{"compound": "MoSi7C8", "space_group": "#160", "method": "TPSS", "density of electronic states g(E) within roughly 0.4 eV on either side of the Fermi level [states/eV per atom]": 0.121}
{"compound": "Si4GeC2Sn", "space_group": "#156", "method": "GGA-PBEsol", "density of electronic states g(E) within roughly 0.4 eV on either side of the Fermi level [states/eV per atom]": 0.152, "E_mix (ref. Si4Ge3Sn and Si4C3Sn, both P3m1) [meV per atom]": 103.2}
{"compound": "SrSnP", "space_group": "P4/nmm", "system": "Sb substituting for Sn, 12.5% Sb", "method": "LAK", "density of electronic states g(E) within roughly 0.4 eV on either side of the Fermi level [states/eV per atom]": 0.239}
{"compound": "TiV3O8", "space_group": "C2/m", "system": "Bi substituting for V (site 2 of 2), 1 in 9", "method": "r²SCAN", "density of electronic states g(E) within roughly 0.4 eV on either side of the Fermi level [states/eV per atom]": 0.258, "degree of spin polarisation around E_F [%]": 98.90, "cell spin magnetic moment [Bohr magnetons]": 7, "maximum site-projected spin moment [Bohr magnetons]": 0.867}
{"compound": "Mo3ReS8", "space_group": "#25", "system": "substitutional vanadium impurity at the Mo site (site 1 of 3), 1 in every 6 substituted", "method": "PBE+D3(BJ)", "density of electronic states g(E) within roughly 0.4 eV on either side of the Fermi level [states/eV per atom]": 0.246}
{"compound": "Ir", "method": "GGA-PBEsol", "density of electronic states g(E) within roughly 0.4 eV on either side of the Fermi level [states/eV per atom]": 0.935}
{"compound": "Si4Ge3C", "space_group": "P3m1", "method": "rev-vdW-DF2", "density of electronic states g(E) within roughly 0.4 eV on either side of the Fermi level [states/eV per atom]": 0.132}
{"compound": "NbWSe4", "space_group": "#187", "system": "Fe_W, 1 in every 4 substituted", "method": "rVV10", "density of electronic states g(E) within roughly 0.4 eV on either side of the Fermi level [states/eV per atom]": 0.537, "degree of spin polarisation around E_F [%]": 18.84, "cell spin magnetic moment [Bohr magnetons]": 1.241, "maximum site-projected spin moment [Bohr magnetons]": 1.649}
{"compound": "V2AlC MAX phase", "method": "GGA-PBEsol", "density of electronic states g(E) within roughly 0.4 eV on either side of the Fermi level [states/eV per atom]": 0.542}
{"compound": "YPtCu4", "space_group": "#216", "system": "V_Y[0], supercell size: 24 atoms", "method": "PBE+rVV10L", "density of electronic states g(E) within roughly 0.4 eV on either side of the Fermi level [states/eV per atom]": 0.417}
{"compound": "Ta2MoC3", "space_group": "#12", "method": "r²SCAN", "density of electronic states g(E) within roughly 0.4 eV on either side of the Fermi level [states/eV per atom]": 0.385}
{"compound": "TaTe2", "space_group": "#194", "system": "Se_Te, 1 in every 16 substituted", "method": "r2SCAN+rVV10", "remark": "doubtful: the cells may differ in a second way, such as a distortion that only some of them made, so their differences needn't come from the stated change", "density of electronic states g(E) within roughly 0.4 eV on either side of the Fermi level [states/eV per atom]": 0.552}
{"compound": "Ti4Nb3Al9", "space_group": "#123", "system": "Zr_Ti (site 3 of 3), 1 in every 8 substituted", "method": "LAK", "density of electronic states g(E) within roughly 0.4 eV on either side of the Fermi level [states/eV per atom]": 0.546}
{"compound": "LaIn3", "space_group": "Pm-3m", "system": "Sb substituting for In, 4.17% Sb", "method": "GGA-PBE", "density of electronic states g(E) within roughly 0.4 eV on either side of the Fermi level [states/eV per atom]": 0.455}
{"compound": "Ag3Sb", "space_group": "Pmmn", "system": "Si substituting for Sb, under +2% of biaxial strain in the (010) plane, 12.5% Si", "method": "DFT-LDA", "density of electronic states g(E) within roughly 0.4 eV on either side of the Fermi level [states/eV per atom]": 0.262}
{"compound": "Ti2SiGe", "space_group": "#51", "method": "TPSS", "density of electronic states g(E) within roughly 0.4 eV on either side of the Fermi level [states/eV per atom]": 0.646}
{"compound": "Zr2Ti3N5", "space_group": "#166", "method": "GGA-PBEsol", "density of electronic states g(E) within roughly 0.4 eV on either side of the Fermi level [states/eV per atom]": 0.378}
{"compound": "ZrW2", "space_group": "#227", "system": "Sc_Zr, 12.5% Sc-doped", "method": "GGA-PBE", "density of electronic states g(E) within roughly 0.4 eV on either side of the Fermi level [states/eV per atom]": 0.544}
{"compound": "ZrTi3Ge4Si4", "space_group": "#21", "method": "r2SCAN+rVV10+SOC", "density of electronic states g(E) within roughly 0.4 eV on either side of the Fermi level [states/eV per atom]": 0.328}
{"compound": "rock salt NbC", "method": "DFT-LDA", "density of electronic states g(E) within roughly 0.4 eV on either side of the Fermi level [states/eV per atom]": 0.385}
{"compound": "Ta2NbVTeSe7", "system": "sheet", "method": "GGA-PBEsol", "density of electronic states g(E) within roughly 0.4 eV on either side of the Fermi level [states/eV per atom]": 0.539, "degree of spin polarisation around E_F [%]": 7.82, "maximum site-projected spin moment [Bohr magnetons]": 1.155, "enthalpy of mixing from the two-dimensional end members Ta2Nb2TeSe7 and Ta2V2TeSe7 of the same structure type [meV per atom]": 3.649}
{"compound": "Pt", "method": "GGA-PBEsol", "remark": "doubtful", "density of electronic states g(E) within roughly 0.4 eV on either side of the Fermi level [states/eV per atom]": 1.493}
{"compound": "ZrVS4", "system": "2D form", "method": "GGA-PBE", "density of electronic states g(E) within roughly 0.4 eV on either side of the Fermi level [states/eV per atom]": 0.493, "degree of spin polarisation around E_F [%]": 69.41, "maximum site-projected spin moment [Bohr magnetons]": 0.959}
{"compound": "KMnAs", "space_group": "#129", "system": "O_i[0], supercell size: 24 atoms", "method": "GGA-PBE", "remark": "doubtful", "density of electronic states g(E) within roughly 0.4 eV on either side of the Fermi level [states/eV per atom]": 0.307, "degree of spin polarisation around E_F [%]": 7.57}
{"compound": "Mo2Cr2CN3", "space_group": "#156", "method": "GGA-PBEsol", "density of electronic states g(E) within roughly 0.4 eV on either side of the Fermi level [states/eV per atom]": 0.517}
{"compound": "HfTa4C5", "space_group": "#12", "method": "r2SCAN+D3(BJ)", "density of electronic states g(E) within roughly 0.4 eV on either side of the Fermi level [states/eV per atom]": 0.265}
{"compound": "VSe", "system": "thin (11-20)-oriented layer, ca. 7 Å thick, outermost selenium exchanged for phosphorus", "method": "GGA-PBE", "density of electronic states g(E) within roughly 0.4 eV on either side of the Fermi level [states/eV per atom]": 1.075, "degree of spin polarisation around E_F [%]": 49.82, "maximum site-projected spin moment [Bohr magnetons]": 1.464}
{"compound": "1T-TiSe2", "space_group": "P-3m1", "system": "Sb substituting for Se, 1 in 18", "method": "PBE+D3(BJ)", "density of electronic states g(E) within roughly 0.4 eV on either side of the Fermi level [states/eV per atom]": 0.398}
{"compound": "SrAl2Si2", "space_group": "#164", "system": "Zn_Al, 1 in every 12 substituted", "method": "r²SCAN", "density of electronic states g(E) within roughly 0.4 eV on either side of the Fermi level [states/eV per atom]": 0.141}
{"compound": "Ba2Pd7Hg3O14", "space_group": "C2/m", "system": "neutral Hg interstitial, 26-atom cell", "method": "r²SCAN", "density of electronic states g(E) within roughly 0.4 eV on either side of the Fermi level [states/eV per atom]": 0.269}
{"compound": "In2NP", "space_group": "#160", "system": "S_N, 1 in every 7 substituted", "method": "GGA-PBEsol", "density of electronic states g(E) within roughly 0.4 eV on either side of the Fermi level [states/eV per atom]": 0.094}
{"compound": "HfTi3N4", "space_group": "#166", "system": "V_Ti[0] (site 2 of 2), supercell size: 32 atoms", "method": "DFT-LDA", "density of electronic states g(E) within roughly 0.4 eV on either side of the Fermi level [states/eV per atom]": 0.382}